{"compound": "cubic K2SrCdCl6", "space_group": "Fm-3m, No. 225", "method": "HSE06 hybrid DFT", "computed minimum vertical band gap [eV]": 5.571}
{"compound": "NaLi2BiI6", "space_group": "R3", "system": "+3% biaxial strain in the (0001) plane, other dimensions held", "method": "r2SCAN+D3(BJ)", "computed minimum vertical band gap [eV]": 3.066}
{"compound": "chalcopyrite zinc silicon nitride", "system": "biaxially strained by -1.2% in the (001) plane", "method": "DFT (PBEsol)", "computed minimum vertical band gap [eV]": 3.450}
{"compound": "orthorhombic TiSiC2", "space_group": "Pmn21, No. 31", "method": "BEEF-vdW", "computed minimum vertical band gap [eV]": 1.295}
{"compound": "InGaSTe2", "space_group": "Cc", "system": "-1.5% biaxial strain in the (001) plane", "method": "GW (G0W0@HSE06)", "computed minimum vertical band gap [eV]": 2.464}
{"compound": "orthorhombic AsNbO4", "space_group": "Cmc21, No. 36", "method": "B3LYP", "computed minimum vertical band gap [eV]": 3.993}
{"compound": "rhombohedral CsRb2Na3As2", "space_group": "R-3m, No. 166", "method": "r2SCANh", "computed minimum vertical band gap [eV]": 0.977}
{"compound": "monoclinic AgCNS", "system": "under an applied pressure of 16 GPa", "method": "HLE17", "computed minimum vertical band gap [eV]": 3.020}